Simulation summary

Sb substituting for S (next to 2 In and 1 Sn) in In4SnS8 (R3m) (1 in 16) was studied in DFT (PBEsol) (remark: doubtful), where its net spin magnetic moment per cell equals 0.481 μB and its maximum local spin moment equals 0.108 μB.

A neutral N vacancy (next to 3 Al and 1 Sc) in ScInAl2N4 (P3m1) (32-atom cell) was studied in DFT (PBE) (remark: doubtful), where its net spin magnetic moment per cell equals 0.217 μB and its maximum local spin moment equals 0.038 μB.

Within DFT (PBEsol), neutral v_{Cd} (site 3 of 3) in ordered Cd0.5Zn0.5O (P3m1, trigonal) (36 atoms per supercell) (remark: doubtful: the moment doesn't fit the electron count, so bands are partly filled on this k-mesh) is found to have a net spin magnetic moment per cell of 1.737 μB and a maximum local spin moment of 0.351 μB.

Neutral v_{Br} (site 2 of 6) in lead bromide (P3m1, trigonal) (36 atoms per supercell) was studied in r²SCAN+rVV10, where its net spin magnetic moment per cell equals 1 μB and its maximum local spin moment equals 0.105 μB.

Y substituting for Ca in CaF2 (Fm-3m) (1 in 8) was studied in DFT (PBE) (remark: doubtful: the moment doesn't fit the electron count, so bands are partly filled on this k-mesh), where its net spin magnetic moment per cell equals 0.531 μB and its maximum local spin moment equals 0.156 μB.

Neutral v_{Si} (site 2 of 2) in C4 Si3 Ti1 (Pmm2, orthorhombic) (32 atoms per supercell) was studied in DFT (PBEsol) (remark: doubtful), where its net spin magnetic moment per cell equals 2 μB and its maximum local spin moment equals 0.215 μB.

Neutral v_{Te} (site 1 of 3) in ordered MoS1.25Te0.75 (P3m1, trigonal) (36 atoms per supercell) was studied in DFT (LDA) (remark: doubtful), where its net spin magnetic moment per cell equals 0.109 μB and its maximum local spin moment equals 0.028 μB.

Within DFT (PBE), Pb_{Au} (site 1 of 2) in Ag1 Au3 Cs4 O4 (Fmm2, orthorhombic) (site fraction 1/9) is found to have a net spin magnetic moment per cell of 1 μB and a maximum local spin moment of 0.683 μB.

Within PW91, neutral Cr_{i} in Cr1 Fe1 O3 (R-3, rhombohedral) (40 atoms per supercell) is found to have a net spin magnetic moment per cell of 10 μB and a maximum local spin moment of 3.761 μB.

Ge_{Ga} in Al1 Ga1 O3 (R32, rhombohedral) (25% Ge substitution) was studied in PBE+D3(BJ) (remark: doubtful: the moment doesn't fit the electron count, so bands are partly filled on this k-mesh), where its net spin magnetic moment per cell equals 0.722 μB and its maximum local spin moment equals 0.198 μB.

Within DFT (r2SCAN), Hf_{La} in K1 La1 O6 Ti2 (P4/mmm, tetragonal) (site fraction 1/4) (remark: doubtful) is found to have a net spin magnetic moment per cell of 0.330 μB and a maximum local spin moment of 0.040 μB.

Neutral Te_{i} in Ge2 Sc2 Te5 (P-3m1, trigonal) (36 atoms per supercell) was studied in rVV10 (remark: doubtful: the moment doesn't fit the electron count, so bands are partly filled on this k-mesh), where its net spin magnetic moment per cell equals 0.653 μB and its maximum local spin moment equals 0.140 μB.

Within DFT (LDA), Ge_{Ga} in Cd2 Ga1 P4 Ta1 (Pmm2, orthorhombic) (site fraction 1/4) (remark: doubtful: the moment doesn't fit the electron count, so bands are partly filled on this k-mesh) is found to have a net spin magnetic moment per cell of 0.686 μB and a maximum local spin moment of 0.152 μB.

Neutral v_{W} (next to 3 S and 3 Se) in ordered WS1.5Se0.5 (P3m1, trigonal) (24 atoms per supercell) was studied in PBE+rVV10L (remark: doubtful: the moment doesn't fit the electron count, so bands are partly filled on this k-mesh), where its net spin magnetic moment per cell equals 1.125 μB and its maximum local spin moment equals 0.167 μB.

Within r²SCAN+rVV10, Te_{Br} in B1 sodium bromide (site fraction 1/16) is found to have a net spin magnetic moment per cell of 1 μB and a maximum local spin moment of 0.430 μB.

Sr substituting for Sc in YScInN3 (P3m1) (1 in 4) was studied in DFT (r2SCAN) (remark: doubtful: the moment doesn't fit the electron count, so bands are partly filled on this k-mesh), where its net spin magnetic moment per cell equals 0.563 μB and its maximum local spin moment equals 0.067 μB.

Within DFT (PBEsol), Bi_{Mg} in magnesium chromite (I4_1/amd, tetragonal) (site fraction 1/4) (remark: doubtful) is found to have a net spin magnetic moment per cell of 0.002 μB and a maximum local spin moment of 2.815 μB.

Sb substituting for Zn in smithsonite (ZnCO3) (R-3c) (1 in 8) was studied in PBE+D3, where its net spin magnetic moment per cell equals 1 μB and its maximum local spin moment equals 0.847 μB.

Neutral F_{i} in In1 K1 S2 (R-3m, rhombohedral) (28 atoms per supercell) was studied in PBE+D3, where its net spin magnetic moment per cell equals 1 μB and its maximum local spin moment equals 0.075 μB.

Within PBE+D3(BJ), neutral v_{Ge} in C1 Ge2 O2 (I-4m2, tetragonal) (25 atoms per supercell) is found to have a net spin magnetic moment per cell of 2 μB and a maximum local spin moment of 0.422 μB.

Within DFT (LDA), Se_{Cl} (next to 6 K) in Cl3 K2 Na1 (P-3m1, trigonal) (site fraction 1/12) is found to have a net spin magnetic moment per cell of 1 μB and a maximum local spin moment of 0.903 μB.

Within DFT (PBEsol), Sb_{S} (next to 3 Hg and 1 Zn) in ordered Mg0.25Hg0.25Zn0.5S (P3m1, trigonal) (site fraction 1/16) (remark: doubtful: the moment doesn't fit the electron count, so bands are partly filled on this k-mesh) is found to have a net spin magnetic moment per cell of 0.555 μB and a maximum local spin moment of 0.103 μB.

N_{O} in orthorhombic mercuric oxide (site fraction 1/16) was studied in r²SCAN+D3(BJ), where its net spin magnetic moment per cell equals 1 μB and its maximum local spin moment equals 0.656 μB.

Within DFT (LDA), Cd_{Ga} (site 2 of 6) in ordered In0.25Ga0.75Se0.625S0.375 (P3m1, trigonal) (5.56% Cd substitution) (remark: doubtful) is found to have a net spin magnetic moment per cell of 0.000 μB and a maximum local spin moment of 0.000 μB.

Neutral v_{W} (next to 3 Se and 3 Te) in ordered W0.5Mo0.5Se0.25Te1.75 (P3m1, trigonal) (36 atoms per supercell) was studied in vdW-DF-C09 (remark: doubtful: the moment doesn't fit the electron count, so bands are partly filled on this k-mesh), where its net spin magnetic moment per cell equals 0.866 μB and its maximum local spin moment equals 0.178 μB.

Within PW91, Al_{Ge} in ordered Ge1.5Si1.5N4 (R3, rhombohedral) (site fraction 1/6) (remark: doubtful) is found to have a net spin magnetic moment per cell of 0.996 μB.

Within DFT (r2SCAN), neutral Cu_{i} in Cl6 Cs1 Pd1 Rb1 (F-43m, cubic) (36 atoms per supercell) (remark: doubtful: the moment doesn't fit the electron count, so bands are partly filled on this k-mesh) is found to have a net spin magnetic moment per cell of 0.750 μB and a maximum local spin moment of 0.479 μB.

Within DFT (PBEsol), Ni_{Li} in chalcopyrite lithium indium telluride (site fraction 1/8) is found to have a net spin magnetic moment per cell of 1 μB and a maximum local spin moment of 0.646 μB.

A neutral N vacancy (site 1 of 2) in BN (P-6m2) (36-atom cell) was studied in DFT (LDA), where its net spin magnetic moment per cell equals 0.905 μB and its maximum local spin moment equals 0.175 μB.

Within DFT (PBEsol), C_{N} (next to 3 Ga and 3 Y) in Ga1 N3 Sc1 Y1 (P3m1, trigonal) ((0001)-oriented, in-plane biaxial strain of -3%, 1 of 12 sites doped) (remark: doubtful: the moment doesn't fit the electron count, so bands are partly filled on this k-mesh) is found to have a net spin magnetic moment per cell of 0.790 μB and a maximum local spin moment of 0.172 μB.

A neutral Al interstitial in GaAlN2 (Cm) (36-atom cell) was studied in DFT (LDA) (remark: doubtful), where its net spin magnetic moment per cell equals 0.002 μB and its maximum local spin moment equals 0.000 μB.

Within DFT (PBEsol), Au substituting for Ni in rutile NiF2 (P42/mnm) (1 in 8) (remark: not the ground state) is found to have a net spin magnetic moment per cell of 13 μB and a maximum local spin moment of 1.694 μB.